Computed values

At the LDA level, the (100) face of orthorhombic Sc3SeS2 (Immm) (film 7.4 angstroms in thickness) shows an electron work function of 3.22 eV.

According to HSE06, the (110) face of tetragonal intermetallic HfZr2Cu (P4/mmm) (film 8.9 angstroms in thickness) has an electron work function of 3.87 eV.